DFT results

With HSE06+BSE, we obtain for NaH2N [P-421m, no. 113] an electron–hole binding energy of the lowest direct excitonic state of 0.879 eV, an optical gap (lowest bright exciton) of 3.182 eV and a refractive index at 589 nm including excitonic effects of 1.852.